Simulation summary

r2SCAN gives Cu3HgCo4S8 in R-3m a formation energy of -0.36 eV/atom.
HSE12 gives the (100) surface of ScSeS in P-1 (11.2 Å film) a calculated smallest direct gap of 1.889 eV.
r2SCAN gives Hf₃InTi in Cmcm a lattice constant a of 4.153 Å, a lattice constant b of 22.96 Å and a lattice constant c of 4.402 Å.
r2SCAN gives Ag₂CaSe₄Te(1 1 0) in Imma (thickness t = 11.3 Å) a mean distance to the nearest neighbour of 2.710 Å, a distance between the film's outermost nuclei of 9.244 Å and a shortest distance between two atoms of 2.548 Å.